Calculations on Al3GaSc2N6 [#8] with LAK (remark: doubtful: it includes the strain energy of another functional's geometry) yield an energy relative to the C2/m order with 57% unlike pairs of -30.18 meV/atom.